Calculated properties

At the DFT (r2SCAN) level, a Zn atom (bonded to 5 O; 3.70 Å from the defect) at an O vacancy (charge +2; the missing O was bonded to 1 In and 2 Ga; nearest metals In at 2.0 Å, Ga at 2.7 Å, Ga at 3.0 Å, Ga at 3.2 Å and Ga at 3.7 Å) in low-density a-InGaZnO$_4$ model with ρ = 4.75 g·cm⁻³ (remark: not checked against measurements; a learned potential made the glass; includes a lasting rearrangement of the glass; without the cell's charged background, about 0.2 eV higher per unit of positive charge; with the core hole its sign may differ) shows a Zn 1s binding energy shift in the initial-state approximation, relative to the Zn mean in the pristine film of 0.06 eV and an initial-state contribution to the Zn 1s binding energy shift, referenced to the same atom with no defect present of 0.09 eV.